According to GW (G₀W₀@r²SCAN), Sn2P2S6 (R-3) has a calculated E_gap of 2.39 eV.
At the r²SCAN level, Sc₃Mg₂Al (No. 123) shows a bulk modulus of 60 GPa.